Simulation summary

Q: What does rMS-RPBEl give for ThSiSe (I4/mmm)?
A: The density of electronic states g(E) within roughly 0.4 eV on either side of the Fermi level is 0.193 states/eV per atom.

Q: What does r²SCAN give for tetra-auricupride (AuCu) (ε_[001] = -0.8%, uniaxial)?
A: The frequency of the lowest Γ-point optical mode (negative values denote imaginary frequencies) is 138.7 cm^-1.

Task: estimate the r²SCAN+D3(BJ) result for HfW2S6 (No. 162).
Answer: frequency of the lowest Γ-point optical mode (negative values denote imaginary frequencies) -96.47 cm^-1

Task: estimate the GGA-PBEsol result for Mg2Y2CuAu3 (No. 107).
Answer: atomic volume 19.5 Å³/atom

Q: What does rev-vdW-DF2 give for Ga2Al2BP5 (R3m)?
A: The harmonic average of the effective mass of holes over crystal directions is 0.279 mₑ.

Task: estimate the B3LYP+SOC result for CoSb2-type IrN2.
Answer: atomic volume 9.4 Å³/atom

Task: estimate the HSE result for Co3N (P6322) (remark: doubtful).
Answer: atomic volume 11.2 Å³/atom

Q: What does PET-OMAD-S (machine-learned potential) give for MgZn2S2Te (Imm2)?
A: The atomic volume is 23.2 Å³/atom.